formula, symmetry, system, theory, remark, result
delafossite GaCuO2, R-3m, +0.75% strain applied along the [11-20] axis, AM05, doubtful, hole eff. mass (directional harmonic avg.) 1.076 m_0
indium sulfide (In2S3), Cc, -, DFT (PBEsol), -, hole eff. mass (directional harmonic avg.) 0.605 m_0
copper gallium aluminum telluride (CuGa4AlTe8), P-42m, -, WC, doubtful: the gap is so narrow that the bands may be inverted, hole eff. mass (directional harmonic avg.) 0.743 m_0
Ti3Pd3GeSi2, Imm2, -, DFT (PBEsol), -, hole eff. mass (directional harmonic avg.) 0.899 m_0; median optical transition energy 2.425 eV
C7H5NS5, P-1, -1.5% strain applied along the [100] axis, HISS, doubtful, hole eff. mass (directional harmonic avg.) 1.647 m_0
Al5Sb3Se3, Pmm2, +0.8% strain applied along the [010] axis, HLE17, -, hole eff. mass (directional harmonic avg.) 0.328 m_0
tin hydride (SnH8), I-4m2, at a pressure of 1 GPa, GLLB-SC, doubtful, hole eff. mass (directional harmonic avg.) 1.992 m_0
C11H13ClN2O, P-1, +1% strain applied along the [100] axis, HSE06+D3, doubtful, hole eff. mass (directional harmonic avg.) 5.696 m_0
Ga4Al4Te3SeS4, P3m1, -1.5% uniaxial strain along [11-20], r2SCAN+D3(BJ), doubtful, hole eff. mass (directional harmonic avg.) 0.280 m_0
rubidium magnesium arsenide (RbMg4As3), P4/mmm, -, DFT (r2SCAN), -, hole eff. mass (directional harmonic avg.) 0.754 m_0
Al3Ga5TeSe7, P3m1, ε_biax = -2.25% in the (0001) plane, SCAN, -, hole eff. mass (directional harmonic avg.) 0.256 m_0
In2Ga2Al3Sb7, R3m, -, TASK, -, hole eff. mass (directional harmonic avg.) 0.146 m_0; median optical transition energy 4.248 eV
calcium titanium oxide (Ca4Ti3O10), I4/mmm, -, DFT (r2SCAN), -, hole eff. mass (directional harmonic avg.) 1.296 m_0
C6H4Br2O2S, Pc, ε_biax = -2% in the (001) plane, r2SCAN+D3(BJ), -, hole eff. mass (directional harmonic avg.) 4.146 m_0; energy relative to the unstrained structure 0.736 meV per atom; average in-plane stress (tensile positive) -0.445 GPa
niobium oxide (Nb2O5), P-1, at a pressure of 12 GPa, r2SCAN+rVV10, -, hole eff. mass (directional harmonic avg.) 1.075 m_0
HfIn2Br2I4, C2/m, -, DFT (PBEsol), -, hole eff. mass (directional harmonic avg.) 0.594 m_0